Computed values

[PBEsol] Al5AsTe3Se (space group No. 44) (remark: doubtful: the cell and its end members may not have kept one structure): formation energy referenced to the Immm phases of Al5AsSe4 and Al5AsTe4 = 13.22 meV atom⁻¹